DFT results

ZnGa2Se3S (No. 1), evaluated at temperature T = 300 K
functional: DFT (r2SCAN)
3rd-order/2nd-order force ratio in percent for thermal displacements with classical statistics: 18
percentage share of four-phonon interactions in the scattering of heat-conducting phonons: 7
100 × κC/(κP + κC): 1

AgInGeSe4 (No. 82), evaluated at temperature T = 600 K
functional: r²SCAN+rVV10
3rd-order/2nd-order force ratio in percent for thermal displacements with classical statistics: 28
percentage share of four-phonon interactions in the scattering of heat-conducting phonons: 24
100 × κC/(κP + κC): 9

Ga4Al2O9 (P-3c1), at 300 K
functional: DFT (r2SCAN)
3rd-order/2nd-order force ratio in percent for thermal displacements with classical statistics: 12
percentage share of four-phonon interactions in the scattering of heat-conducting phonons: 4
100 × κC/(κP + κC): 6

gamma-eucryptite (LiAlSiO4), evaluated at temperature T = 300 K
functional: DFT (r2SCAN)
3rd-order/2nd-order force ratio in percent for thermal displacements with classical statistics: 14
percentage share of four-phonon interactions in the scattering of heat-conducting phonons: 8
100 × κC/(κP + κC): 8

iron arsenide (FeAs4) (No. 12), evaluated at temperature T = 600 K
functional: DFT (r2SCAN)
3rd-order/2nd-order force ratio in percent for thermal displacements with classical statistics: 18
percentage share of four-phonon interactions in the scattering of heat-conducting phonons: 8
100 × κC/(κP + κC): 1

copper zinc oxide (Cu2ZnO4) (No. 141), evaluated at temperature T = 600 K
functional: DFT (r2SCAN)
3rd-order/2nd-order force ratio in percent for thermal displacements with classical statistics: 24
percentage share of four-phonon interactions in the scattering of heat-conducting phonons: 13
100 × κC/(κP + κC): 6

EuOF (R-3m), at 300 K
functional: DFT (r2SCAN)
3rd-order/2nd-order force ratio in percent for thermal displacements with classical statistics: 16
percentage share of four-phonon interactions in the scattering of heat-conducting phonons: 4
100 × κC/(κP + κC): 3

cobalt tin sulfide (Co4SnS8) (No. 216), evaluated at temperature T = 300 K
functional: DFT (r2SCAN)
3rd-order/2nd-order force ratio in percent for thermal displacements with classical statistics: 15
percentage share of four-phonon interactions in the scattering of heat-conducting phonons: 2
100 × κC/(κP + κC): 2